Computed values

[CHGNet 0.3.0 (machine-learned potential)] HfZrS2Te2, sheet, +1.5% uniaxial strain in its plane, at right angles to a shortest lattice vector (remark: without LO-TO splitting): highest phonon wavenumber at q = 0 (without LO–TO splitting) = 237 cm⁻¹
[PET-OMat-S (machine-learned potential)] W2Al3C5 (R-3m) (remark: without LO-TO splitting): highest phonon wavenumber at q = 0 (without LO–TO splitting) = 693 cm⁻¹
[r2SCAN] CrFe2Si3 (Cmmm) (remark: without LO-TO splitting): highest phonon wavenumber at q = 0 (without LO–TO splitting) = 446 cm⁻¹
[PET-OMat-S (machine-learned potential)] CoPt7 (I4/mmm) (remark: without LO-TO splitting): highest phonon wavenumber at q = 0 (without LO–TO splitting) = 190 cm⁻¹
[LDA] CrP2 (P-6m2) (remark: without LO-TO splitting): highest phonon wavenumber at q = 0 (without LO–TO splitting) = 546 cm⁻¹
[HISS] TaRuFeAl (F-43m) (remark: without LO-TO splitting): highest phonon wavenumber at q = 0 (without LO–TO splitting) = 335 cm⁻¹
[SevenNet-0 (machine-learned potential)] UIrGa5 (P4/mmm), +1.5% uniaxial strain along [100], other dimensions held (remark: without LO-TO splitting): highest phonon wavenumber at q = 0 (without LO–TO splitting) = 216 cm⁻¹
[PET-OMat-S (machine-learned potential)] ordered Ta0.5Nb0.5W3 (Cmmm) (remark: without LO-TO splitting): highest phonon wavenumber at q = 0 (without LO–TO splitting) = 254 cm⁻¹
[MACE-MPA-0 (machine-learned potential)] AgFeRh4Al2 (P4/mmm) (remark: without LO-TO splitting): highest phonon wavenumber at q = 0 (without LO–TO splitting) = 288 cm⁻¹
[PET-OMat-S (machine-learned potential)] Ag3GaTe4 (I-42m) (remark: without LO-TO splitting): highest phonon wavenumber at q = 0 (without LO–TO splitting) = 181 cm⁻¹
[PET-OMat-S (machine-learned potential)] Mn2Co4GeSb (P4/mmm) (remark: without LO-TO splitting): highest phonon wavenumber at q = 0 (without LO–TO splitting) = 278 cm⁻¹
[PBEsol] Cu2ZnTiS2Se2 (Fmm2) (remark: without LO-TO splitting): highest phonon wavenumber at q = 0 (without LO–TO splitting) = 401 cm⁻¹
[PBEsol] Al6NP4As (P3m1) (remark: without LO-TO splitting): highest phonon wavenumber at q = 0 (without LO–TO splitting) = 685 cm⁻¹
[PBEsol] KNaAl2Ge2 (P4mm) (remark: without LO-TO splitting): highest phonon wavenumber at q = 0 (without LO–TO splitting) = 321 cm⁻¹
[PET-MAD-S 1.6 (machine-learned potential)] Au3AsS4 (Pmn21) (remark: without LO-TO splitting): highest phonon wavenumber at q = 0 (without LO–TO splitting) = 399 cm⁻¹
[PET-OMAD-S (machine-learned potential)] Sr2Ca2Sb2Te (I4/mmm) (remark: without LO-TO splitting): highest phonon wavenumber at q = 0 (without LO–TO splitting) = 347 cm⁻¹
[MACE-MPA-0 (machine-learned potential)] DyRbSe2 (R-3m) (remark: without LO-TO splitting): highest phonon wavenumber at q = 0 (without LO–TO splitting) = 167 cm⁻¹
[PBEsol] NbPt6Ga (P4/mmm) (remark: without LO-TO splitting): highest phonon wavenumber at q = 0 (without LO–TO splitting) = 218 cm⁻¹
[PET-OMat-S (machine-learned potential)] Co5Cu4Ge2Sb (P3m1) (remark: without LO-TO splitting): highest phonon wavenumber at q = 0 (without LO–TO splitting) = 252 cm⁻¹
[MACE-MPA-0 (machine-learned potential)] CoMo11 (Immm) (remark: without LO-TO splitting): highest phonon wavenumber at q = 0 (without LO–TO splitting) = 233 cm⁻¹
[PBEsol] filled β-cristobalite-type CsTaN2 (remark: without LO-TO splitting): highest phonon wavenumber at q = 0 (without LO–TO splitting) = 1121 cm⁻¹
[PBEsol] Co3Fe2Pt (P3m1) (remark: without LO-TO splitting): highest phonon wavenumber at q = 0 (without LO–TO splitting) = 299 cm⁻¹
[LDA] KLiZnTe2 (I-4m2) (remark: without LO-TO splitting): highest phonon wavenumber at q = 0 (without LO–TO splitting) = 370 cm⁻¹
[PBEsol] Ni9ZnBi2 (P4/mmm) (remark: without LO-TO splitting): highest phonon wavenumber at q = 0 (without LO–TO splitting) = 265 cm⁻¹
[PBEsol+D3(BJ)] C4F6 (R-3m), +3% biaxial strain in the (0001) plane (remark: without LO-TO splitting): highest phonon wavenumber at q = 0 (without LO–TO splitting) = 2340 cm⁻¹
[PET-OMat-S (machine-learned potential)] CrPSiO (Pmc21) (remark: not the ground state; without LO-TO splitting): highest phonon wavenumber at q = 0 (without LO–TO splitting) = 998 cm⁻¹
[PET-MAD-S 1.6 (machine-learned potential)] Cs2SiF2Br2Cl2 (Fmmm) (remark: without LO-TO splitting): highest phonon wavenumber at q = 0 (without LO–TO splitting) = 844 cm⁻¹
[MACE-MPA-0 (machine-learned potential)] YbH4P2 (I41/amd) (remark: without LO-TO splitting): highest phonon wavenumber at q = 0 (without LO–TO splitting) = 2252 cm⁻¹
[PBEsol] UBi (Pm-3m) (remark: without LO-TO splitting): highest phonon wavenumber at q = 0 (without LO–TO splitting) = 106 cm⁻¹
[rVV10] IrC4N2H4Br2 (Cmmm) (remark: without LO-TO splitting): highest phonon wavenumber at q = 0 (without LO–TO splitting) = 3169 cm⁻¹
[PET-MAD-S 1.6 (machine-learned potential)] AgCu4Mg3Zn (Fmm2) (remark: without LO-TO splitting): highest phonon wavenumber at q = 0 (without LO–TO splitting) = 348 cm⁻¹
[PET-MAD-S 1.6 (machine-learned potential)] Na4In4Po3Te (Cm) (remark: without LO-TO splitting): highest phonon wavenumber at q = 0 (without LO–TO splitting) = 195 cm⁻¹